H interstitial in low-density amorphous InGaZnO4 (5.24 g/cm³) (168-atom cell, configuration 5) was studied in HSE06 (relaxed in HSE06) + transition-state theory with r2SCAN prefactors (remark: a learned potential made the glass; the activation energy is too high, to judge by measurements), where its activation energy for defect diffusion (charge +1, 100–400 °C) equals 1.01 eV and its log10 D0 (cm²/s), q = +1, 100–400 °C equals -2.1.
Within HSE06 + transition-state theory with r2SCAN prefactors, V_O in a-Ga-Zn-O (Ga:Zn = 1:1) (162-atom cell, configuration 1) (remark: a learned potential made the glass; not checked against measurements) is found to have an activation energy for defect diffusion (charge +2, 100–400 °C) of 1.94 eV and a log10 D0 (cm²/s), q = +2, 100–400 °C of -0.4.
Within HISS + transition-state theory with r2SCAN prefactors, an O vacancy in amorphous In-Ga-Zn oxide (In:Ga:Zn = 2:3:1) (174-atom sample no. 4) (remark: a learned potential made the glass; not checked against measurements; the highest saddle's energy is only estimated; corrected for the glass's own relaxation) is found to have an activation energy for defect diffusion (charge +2, 100–400 °C) of 1.31 eV and a log10 D0 (cm²/s), q = +2, 100–400 °C of -0.2.
Within DD-PBE0 + transition-state theory with r2SCAN prefactors, hydrogen interstitial (H_i) in amorphous In-Zn oxide with In:Zn = 1:3 (153-atom cell, configuration 1) (remark: a learned potential made the glass; the activation energy is too high, to judge by measurements) is found to have an activation energy for defect diffusion (charge +1, 100–400 °C) of 1.13 eV and a log10 D0 (cm²/s), q = +1, 100–400 °C of -1.4.
Within HISS + transition-state theory with r2SCAN prefactors, interstitial H in amorphous In-Ga oxide (In:Ga = 2:1) (180-atom sample no. 4) (remark: a learned potential made the glass; the activation energy is too high, to judge by measurements) is found to have an activation energy for defect diffusion (charge +1, 100–400 °C) of 1.21 eV and a log10 D0 (cm²/s), q = +1, 100–400 °C of -1.7.
Within DD-PBE0 + transition-state theory with r2SCAN prefactors, interstitial hydrogen in amorphous indium gallium zinc oxide (In:Ga:Zn = 1:3:6) (154-atom cell, configuration 4) (remark: a learned potential made the glass; the activation energy is too high, to judge by measurements) is found to have an activation energy for defect diffusion (charge +1, 100–400 °C) of 1.04 eV and a log10 D0 (cm²/s), q = +1, 100–400 °C of -1.3.
Within HISS + transition-state theory with r2SCAN prefactors, V_O in a-Ga-Zn-O (Ga:Zn = 2:1) (168-atom cell, configuration 1) (remark: a learned potential made the glass; not checked against measurements) is found to have an activation energy for defect diffusion (charge +2, 100–400 °C) of 2.30 eV and a log10 D0 (cm²/s), q = +2, 100–400 °C of -1.3.
Within r2SCAN + transition-state theory, interstitial hydrogen in amorphous indium gallium zinc oxide (In:Ga:Zn = 1:3:2) (168-atom cell, configuration 4) (remark: a learned potential made the glass; the activation energy is too high, to judge by measurements) is found to have an activation energy for defect diffusion (charge +1, 100–400 °C) of 1.25 eV and a log10 D0 (cm²/s), q = +1, 100–400 °C of -1.4.